Mg₂Hf₂SnO₈ (C2/m) was studied in DFT-HSE06 (remark: doubtful), where its orientationally averaged effective hole mass (harmonic average) equals 2.288 m_0.

Ti6NiS2 (P-62m) was studied in vdW-DF, where its average DOS within approximately ±0.2 eV of the Fermi level equals 0.561 states/eV per atom.